Calculated properties

1. Ga2Ca2GeO7 (P21, No. 4): r2SCAN maximum polar LO phonon wavenumber 849 cm-1
2. InSiTe (R-3m, No. 166): r2SCAN and r2SCAN+rVV10 maximum polar LO phonon wavenumber 289 cm-1
3. Al2S3 (I41/amd): r2SCAN maximum polar LO phonon wavenumber 508 cm-1
4. calcium magnesium telluride (CaMgTe2) (R-3m, No. 166): r2SCAN and r2SCAN+rVV10 maximum polar LO phonon wavenumber 258 cm-1
5. cadmium zinc telluride (Cd3ZnTe4) (I-42m, No. 121): r2SCAN and r2SCAN+rVV10 maximum polar LO phonon wavenumber 187 cm-1
6. barium magnesium zirconium sulfide (Ba2MgZrS5) (Cmc21, No. 36): r2SCAN and r2SCAN+rVV10 maximum polar LO phonon wavenumber 428 cm-1
7. ThNiSn (F-43m): r2SCAN maximum polar LO phonon wavenumber 160 cm-1
8. MgZn3S4 (P-43m): r2SCAN maximum polar LO phonon wavenumber 396 cm-1
9. C4H7KO6 (Cc, No. 9): r2SCAN and r2SCAN+rVV10 maximum polar LO phonon wavenumber 3510 cm-1
10. CsK2CoO2 (I4/mmm): r2SCAN and HSE06 maximum polar LO phonon wavenumber 786 cm-1
11. Sr3NaSbO6 (R-3c, No. 167): r2SCAN maximum polar LO phonon wavenumber 644 cm-1
12. tantalum nitride (TaN) (I41md, No. 109): r2SCAN maximum polar LO phonon wavenumber 579 cm-1
13. Sr2Sb2O2Te3 (C2/m): r2SCAN and r2SCAN+rVV10 maximum polar LO phonon wavenumber 592 cm-1
14. BiSbS3 (Pnma, No. 62): r2SCAN and r2SCAN+rVV10 maximum polar LO phonon wavenumber 314 cm-1
15. hexagonal GaTe (P63/mmc, No. 194): r2SCAN and r2SCAN+rVV10 maximum polar LO phonon wavenumber 203 cm-1
16. ZnGa2Te2Se2 (C2): r2SCAN and r2SCAN+rVV10 maximum polar LO phonon wavenumber 252 cm-1
17. indium niobium oxide (InNb3O9) (P21, No. 4): r2SCAN maximum polar LO phonon wavenumber 959 cm-1
18. Li2MnF6 (P-3m1): r2SCAN+U and HSE06 maximum polar LO phonon wavenumber 719 cm-1
19. yttrium aluminum vanadium sulfide (Y3AlVS7) (P63, No. 173): r2SCAN and HSE06 maximum polar LO phonon wavenumber 501 cm-1
20. takedaite (Ca3B2O6): r2SCAN maximum polar LO phonon wavenumber 1370 cm-1
21. strontium tin oxide (Sr2SnO4) (Cmce, No. 64): r2SCAN maximum polar LO phonon wavenumber 742 cm-1
22. CuCaSi4O10 (P4/ncc, No. 130): r2SCAN and HSE06 maximum polar LO phonon wavenumber 1296 cm-1
23. Ba4SrSn5O15 (P4/mmm): r2SCAN maximum polar LO phonon wavenumber 796 cm-1
24. Rb3Al2P3O12 (Cmc21, No. 36): r2SCAN maximum polar LO phonon wavenumber 1232 cm-1
25. pyrochlore Ru2Dy2O7: PBEsol+U maximum polar LO phonon wavenumber 690 cm-1
26. FeCaP2O7 (P-1, No. 2): r2SCAN+U and HSE06 maximum polar LO phonon wavenumber 1234 cm-1
27. barium calcium tungsten nitride (BaCa2WN4) (Pmn21, No. 31): r2SCAN maximum polar LO phonon wavenumber 898 cm-1
28. La2OS2 (P21/c, No. 14): r2SCAN maximum polar LO phonon wavenumber 438 cm-1
29. chalcopyrite ZnGeN2: r2SCAN maximum polar LO phonon wavenumber 819 cm-1
30. zirconium vanadium oxide (ZrVO4) (P2/c, No. 13): r2SCAN+U and HSE06 maximum polar LO phonon wavenumber 848 cm-1
31. aluminum vanadium oxide (AlVO4) (P2/c, No. 13): r2SCAN maximum polar LO phonon wavenumber 871 cm-1
32. Ti2La2SiO9 (C2/m, No. 12): r2SCAN maximum polar LO phonon wavenumber 1090 cm-1